DFT results

DFT (PBEsol) gives Al6Sb5Bi in P-4m2 (remark: doubtful: it includes the strain energy of another functional's geometry) an energy of formation of -0.06 eV per atom.
DFT (PBE) predicts that LiSrN in P42/mmc has an energy of formation of -0.52 eV per atom.
DFT (PBE) predicts that Ga3AlN3Sb in P3m1 has an energy of formation of -0.26 eV per atom.
LAK predicts that Sn2Si4C3Ge3 in P3m1 (remark: doubtful: it includes the strain energy of another functional's geometry) has an energy of formation of 0.47 eV per atom.
DFT (PBE) gives epsilon1-Cu3Ge in Pmmn an energy of formation of -0.01 eV per atom.
r2SCAN+D3(BJ) predicts that CsCl-type CsBr in Pm-3m has an energy of formation of -2.20 eV per atom. In experiments on it, the formation enthalpy is -94.3 kcal/mol, or -2.04 eV/atom (CsCl type, 298 K).
DFT (PBE) predicts that LiGaS2 (lithium thiogallate) in P3m1 has an energy of formation of -0.91 eV per atom.
PBE+U predicts that Gd8O8S3Te in P4/mmm has an energy of formation of -3.33 eV per atom.
SevenNet-0+D3(BJ) (machine-learned potential) predicts that GeTiO4 in P63mc has an energy of formation of -2.29 eV per atom.
revPBE gives Ruddlesden–Popper Sr3V2O7 an energy of formation of -2.76 eV per atom.
DFT (PBE) predicts that Pb2ZrRuO6 in Pmm2 has an energy of formation of -1.72 eV per atom.
PET-OMat-S (machine-learned potential) predicts that In2GaNAs2 in Cm has an energy of formation of -0.13 eV per atom.
rev-vdW-DF2 predicts that WMo3STe7 in P3m1 has an energy of formation of -0.27 eV per atom.
DFT-LDA gives Sr2HfPbO6 in Fm-3m (remark: doubtful: it includes the strain energy of another functional's geometry) an energy of formation of -2.91 eV per atom.
PET-OMat-S (machine-learned potential) predicts that In2NiSn in Fm-3m has an energy of formation of 0.30 eV per atom.
PET-MAD-S 1.6 (machine-learned potential) gives RuPtCu2Al8 in C222 an energy of formation of -0.40 eV per atom.